First-principles data

DFT-PBEsol gives the point defect Ge_Al in trigonal Al3Ca3NbO14Si2 (space group #150) (substituted fraction x = 1/6) a net spin magnetization integrated over the cell of 1 μB and a maximum local spin moment of 0.174 μB.
rVV10 predicts that a sheet of W3Mo2S7Se3 (space group Cm) (1 layer) has a formation enthalpy of -0.7 eV atom⁻¹.